DFT results

| Crystal | Symmetry | System | Method | Calculated E_g [eV] |
|---|---|---|---|---|
| Ga₂AlB₂P₅ | #160 | - | DFT-HSE06 | 1.4 |
| Y₃Ir₂CuAl₃ | #189 | at the lattice parameters of Y₃Ni₂CuAl₃ | HISS | 0.0 |